Formula & Symmetry & Functional & Remark & Energy of mixing from ZnGeO3 and ZnSiO3 in the Pnma structure [meV/atom] \\
\hline
Zn4SiGe3O12 & P-1 & DFT-HSE06 & doubtful: it includes the strain energy of another functional's geometry & 5.078 \\